formula, space group, case, method, remark, result
gas-phase ligand exchange Ir(CH2CHCHCH2)Cp + Al(CH3)3 → Ir(CH2CHCHCH2)(CH3) + Al(CH3)2Cp, -, -, ωB97X-D3(BJ), -, Ir-C distance (new bond in the first product) 2.04 Å; Ir-C Mayer bond order (new bond in the first product) 0.96; Hirshfeld charge on the Ir in the first product 0.18 e; Al-C distance (new bond in the second product) 2.26 Å; Al-C Mayer bond order (new bond in the second product) 1.88; Hirshfeld charge on the Al in the second product 0.50 e
wurtzite AlN, P6_3mc, "P replacing Al (P(Al)), charge state +2, C_3v symmetry", RPBE at r2SCAN's lattice, -, mean distance from P to 4 N neighbours (for the defect's P) 1.700 Å
regular Si-Si bond near the SiO2/Si0.75Ge0.25(001) interface with Si0.75Ge0.25 strained to Si, -, "1.5 Å into the Si0.75Ge0.25 from interface 1, total charge 0, reaction: Si-Si + HF → Si-F + H-Si", RPBE, one path at one site in one model; not checked against measurements, energy of the initial state relative to the neutral site alone and HF in the gas 1.91 eV; energy of the transition state relative to the neutral site alone and HF in the gas 1.98 eV; energy of the final state relative to the neutral site alone and HF in the gas 0.34 eV
Cl-loss channel forming Te(NiPr2)⁻ in DEA to gaseous TeCl(NiPr2), -, -, r2SCAN-D4//ωB97X-D3(BJ), not checked against measurements, thermochemical threshold energy at 0 K 1.33 eV
cubic Y2O3, Ia-3, "interstitial O next to interstitial O, charge -1, spin 1/2, about C1 symmetry, nucleus: O with 4 Y at 2.22 to 2.29 Å, 2.78 Å from the atom with the most spin", HSE, this charge is never the stable one, net p spin on the atom (in its PAW sphere) 0.024 electrons
amorphous Ga2O3, -, "O atom (of a hydroxyl; neighbours Ga at 1.90 Å (which has 5 O), Ga at 2.10 Å (6 O); H at 0.973 Å; 0.97 Å from the defect) at interstitial H (charge +1; as a hydroxyl; nearest metals Ga at 2.3 Å, Ga at 2.6 Å, Ga at 2.7 Å, Ga at 2.7 Å and Ga at 2.9 Å)", r2SCAN ΔSCF, "a learned potential made the glass; without the cell's charged background, about 0.2 eV higher per unit of positive charge", core-level O 1s binding-energy shift (relative to its element's mean in the defect-free film) 1.30 eV
"SiO2(101) (α-cristobalite, 4.9 single silanols/nm²)", -, "reaction O-GaMe2* + N2O → O-GaMe(OMe)* + N2 (oxidant's insertion; following O-H* + GaMe3 → O-GaMe2* + CH4; the grafted Ga is bonded to one O and one OH of the surface), computational cell spanning 1.63 nm^2", r2SCAN+rVV10, charges from the smooth valence density, Bader charge of the reacting Ga atom at the transition state 1.58 e; Bader charge of the reacting C atom at the transition state -0.19 e; Bader charge of the reacting N atom at the transition state -0.04 e; Bader charge of the reacting O atom at the transition state -0.56 e
β-Si3N4(0001) with 6.0 NH2 and 6.0 NH per nm², -, "etch step (*N)SiF3 + FNO(g) → *N(NO) + SiF4(g) (FNO breaking the last Si-N back bond; once the site has reacted with 2 HF), 1.50 nm² cell", transition-state theory on rev-vdW-DF2//r2SCAN+rVV10, r2SCAN+rVV10 missed its lab check on barriers; a lower path may exist, "log10 of the rate of crossing the barrier in s⁻¹ (from the gas at 1 Torr, per free site, 25 °C) 0.4; log10 of the rate of crossing the barrier in s⁻¹ (from the gas at 1 Torr, per free site, 250 °C) 0.4; log10 of the rate of crossing the barrier in s⁻¹ (from the gas at 1 Torr, per free site, 600 °C) 0.6; log10 of the rate constant of crossing the barrier in s⁻¹ (from the adsorbed state, 25 °C) 2.7; log10 of the rate constant of crossing the barrier in s⁻¹ (from the adsorbed state, 250 °C) 6.5; log10 of the rate constant of crossing the barrier in s⁻¹ (from the adsorbed state, 600 °C) 8.5"
Si vacancy near the HfO2/Si(001) interface, -, "3.0 Å into the Si from interface 2, the lower (001) face of Si against HfO2, at a site bonded to 4 Si", HSE, one site in one model; shallow levels aren't counted; a nearby site is lower; a lower state of another sort isn't counted; a broken-symmetry spin state, stable charge with the Fermi level at the VBM of Si 1 e; stable charge with the Fermi level at the CBM of Si -1 e
reaction Rh(acac)(cod)* + O* → Rh(cod)* + CH3C(O)2CHC(CH3)O* on Rh(111) precovered with 5.1 O per nm², -, "1.57 nm² cell, acac: acetylacetonate, cod: 1,5-cyclooctadiene", harmonic transition-state theory on optB88-vdW//rev-vdW-DF2, "the same calculation in rev-vdW-DF2 missed its lab check on clean surfaces' barriers; the barrier may be far too high, as the path may not begin at the reactant's lowest pose; the barrier may be too low, as DFT didn't follow the whole path; DFT didn't follow the whole path; may be too fast, as any rise to the separated fragments isn't counted", "log10 of the forward rate constant in s⁻¹ (200 °C, per site at unit coverages) -3.5; log10 of the forward rate constant in s⁻¹ (300 °C, per site at unit coverages) -0.7; log10 of the forward rate constant in s⁻¹ (400 °C, per site at unit coverages) 1.4"
pyridine adsorbed on bare rutile GeO2(110), -, "molecular adsorption, coverage 0.93 nm⁻²", r2SCAN+rVV10, -, net Bader charge on the adsorbate 0.20 e; vacuum level shift on adsorption -1.85 eV
monoclinic HfO2, P21/c, "N on O's site next to N on O's site, on the O site with 3 Hf neighbours at a mean 2.08 Å and the O site with 3 Hf neighbours at a mean 2.08 Å, net spin 2 μB at charge +2 and 1 μB at charge +1", HSE, the spin is unsure; such values missed their lab check, "relaxation energy (charge +2, from the geometry of charge +1) 1.28 eV; Huang Rhys factor (charge +2, from the geometry of charge +1) 32; effective phonon energy (charge +2, along the +2/+1 configuration coordinate) 35 meV; relaxation energy (charge +1, from the geometry of charge +2) 1.24 eV; Huang Rhys factor (charge +1, from the geometry of charge +2) 31; effective phonon energy (charge +1, along the +2/+1 configuration coordinate) 34 meV"
porous organosilicate glass (SiCOH) with two methyl groups to three Si (modelled as Si27C18O45H54), -, one NO molecule, rev-vdW-DF2 on r2SCAN+rVV10 geometries, not checked against measurements; the glass is a bond-switching model; the search can miss sites where the gas takes an electron or reacts, "solution energy at the lowest site (from the free gas, negative if bound, median over 5 cells) -0.24 eV"
pristine titanium (0001) substrate, -, "reacted SiMe3(NHSiMe3) (split into C6H12NSi2 (on Ti) and 7 × H (on Ti)), at a coverage of 0.84/nm²", r2SCAN on r2SCAN+rVV10 geometries, other products may be lower, work function with the adsorbate 3.62 eV
a-In–Ga–Zn–O with cation ratio In:Ga:Zn = 2:1:2, -, "Ga atom (bonded to 4 O; 3.57 Å from the defect) (the lower in coupling of 2 such) at an O vacancy (charge 0; the missing O was bonded to 2 In and 1 Zn; nearest metals In at 1.7 Å, In at 1.9 Å, Zn at 2.0 Å, Zn at 2.9 Å and Ga at 3.6 Å)", r²SCAN, such values missed their lab check; a learned potential made the glass, quadrupole coupling C_Q of ⁷¹Ga -16.4 MHz; field-gradient asymmetry η 0.85
"germanium (001) (clean, 2x1 reconstruction)", -, "band of the Ge-H stretch of GeH bonded to B and two Ge (one mode per cell) at the reacting site after the step BH3(g) → BH2* + H* (at the two atoms of one dimer (bare Ge and bare Ge)), slab model with a cell area of 2.6 nm²", rev-vdW-DF2, "other bonds also changed, which the equation doesn't show; the product may have lower forms", mean length of the stretching bonds 1.571 Å